DFT results

Q: What does DFT (PBEsol) give for diffusion of the interstitial C along the Σ7 (321)[-111] symmetric tilt grain boundary in CsCl-type RuAl (remark: not checked against measurements)?
A: The segregation energy from the same defect in bulk RuAl (negative if bound) is -1.22 eV.